Simulation summary

| Formula | System | Theory | Remark | Size of the quadrupole coupling C_Q of ¹⁷O (mean over the 6 sites where it's bonded to 1 In and 2 Ga) [MHz] |
|---|---|---|---|---|
| low-density non-crystalline InGaZnO4 (mass density 4.75 g/cm³) | O atom (of those within 4 Å) whose 1s level changes most at an O vacancy (charge +2) | LAK on r2SCAN geometries | such values missed their lab check; a learned potential made the glass; some sites aren't minima in HSE06; some sites include a lasting rearrangement of the glass | 4.74 |